intermediate complex in the gas-phase conversion of RhCl(PF3)2 and SiHCl3 into Rh(SiCl3)(PF3)2 and HCl, singlet, whose only reacting bonds are the old Rh-Cl and the new Rh-Si / ωB97X-D3(BJ) / Rh-Cl internuclear distance for the bond broken in going from reactants to products: 2.32 Å / Mayer bond order of the Rh–Cl bond broken in the reaction: 0.84 / H-Si internuclear distance for the bond broken in going from reactants to products: 2.09 Å / Mayer bond order of the H–Si bond broken in the reaction: 0.19 / d(Rh–Si) for the bond formed by the reaction: 2.24 Å / rhodium-silicon bond order from Mayer analysis for the bond that the reaction forms: 1.05